Calculated properties

PdCo<sub>5</sub> (10-10) surface (P-3m1), 4.4 Å film | HISS (remark: doubtful: the cells may be in different spin or electronic states, so their differences needn't come from the stated change) | electronic DOS in a window of about ±0.2 eV centered on the Fermi energy: 0.259 states/eV per atom | spin polarization around the Fermi energy: -7.24 % | maximum site-projected spin moment: 2.415 μ_B
Ga<sub>4</sub>Ni<sub>3</sub>CoIr<sub>4</sub>Fe<sub>2</sub>Hf<sub>2</sub> (Fmm2) | MACE-MPA-0 (machine-learned potential) | K<sub>0</sub>: 195 GPa
Mg2MnPd3 (P-3m1), (10-10) surface, 3.8 Å film | r2SCAN (remark: not the ground state) | surface energy σ: 1.47 J m-2
OsRu8As6 (R-3) | SevenNet-0 (machine-learned potential) | E<sub>form</sub>: -0.05 eV/atom
SnNi<sub>8</sub>As<sub>2</sub> (P-1) | r2SCAN | volume: 12.2 Å³/atom
CaBa<sub>7</sub> (Fm-3m) | r2SCAN | electronic DOS in a window of about ±0.4 eV centered on the Fermi energy: 1.693 states/eV per atom
AuUCsTe<sub>3</sub> (110) surface (Cmcm), 8.4 Å film | LDA | net magnetic moment μ: 0.33 Bohr magnetons per atom
IrF<sub>3</sub> (10-10) surface (R-3c), 5.7 Å film | r2SCAN | VBM depth below vacuum: 6.43 eV